| compound | space group | system | theory | result |
|---|---|---|---|---|
| H6NiSr2 | I4/mmm | - | DFT (r2SCAN) | D_calc 3.90 g/cm³; cohesive energy of the solid 3.00 eV atom⁻¹ |
| CsLaS2 | R-3m | - | hybrid DFT (HSE06) | theoretical E_g (direct) 3.53 eV |
| AsI2Sc3Se2 | Immm | compare: mixture | BEEF-vdW | BEEF-vdW formation energy -1.459 eV atom⁻¹; Bayesian error estimate for the energy of formation (BEEF-vdW) 0.129 eV atom⁻¹; spread in the energy relative to the mixture of competing phases 4 meV/atom; fraction of the ensemble in which it is lower in energy than the mixture of competing phases 0.0 % |
| Au5Ca4Ge3 | Cm | - | DFT (r2SCAN) | E_form -0.8 eV atom⁻¹ |
| Ca2PbTl | Fm-3m | - | DFT (PBE) | volume per atom 30 Å³/atom |
| BiCl6Cs2Na | Fm-3m | - | r2SCAN+rVV10 | static dielectric constant 9 |
| BrCl2La2N | C2/c | - | DFT (r2SCAN) | total magnetic moment per atom 0.0 μ_B/atom |
| AlReRuW | F-43m | - | DFT (r2SCAN) | E_form -0.3 eV atom⁻¹ |
| B3BeKN4 | P-6m2 | - | DFT (r2SCAN) | D_calc 1.85 g/cm³; cohesive energy of the solid 5.94 eV atom⁻¹ |
| BCdLiSe3 | Cc | - | an optimally tuned hybrid (PBE-based) | tuned fraction of short-range exact exchange 35.3 %; ⟨r²⟩ − ⟨r⟩² of the Wannier function used for tuning 2.42 Å² |
| BiCsO2 | C2/c | temperature: 300 | Boltzmann equation in PET-MAD, on a structure that the potential relaxed and DFT didn't | average phonon thermal conductivity at 300 K from Boltzmann transport with an ML potential 1.23 W/mK; κ_ph at 300 K along the most thermally conductive direction, from the BTE using a machine learning potential (MLP) 2.16 W/mK; lowest directional lattice thermal conductivity at 300 K from the Boltzmann transport equation with a machine-learning interatomic potential 0.48 W/mK; ratio of maximum to minimum directional lattice thermal conductivity at 300 K from the Boltzmann transport equation with a machine learning interatomic potential 4.49; directionally averaged lattice thermal conductivity κ_L of the isotopically pure crystal at 300 K from the phonon BTE with an ML potential 1.23 W/mK; average phonon linewidth-to-frequency ratio at 300 K from the Boltzmann transport equation with a machine-learned interatomic potential 4.8 % |
| MgPd2Sn2 | P-4m2 | - | DFT (r2SCAN) | energy width of the hyperbolic regime 0.00 eV; CIE 1976 a,b chroma 13; L* 92; CIE a* -4; yellowness (b*) 12; plasma energy (minimum over polarisation directions) 5.76 eV |